First-principles data

Formula  Theory  off-diagonal share of the phonon thermal conductivity at 300 K in an r2SCAN+U BTE calculation [%]  Average phonon linewidth-to-frequency ratio at 300 K from the Boltzmann transport equation with r2SCAN+U [%]
murdochite-type MnNi₆O₈  Boltzmann equation in r2SCAN+U  3.00  1.60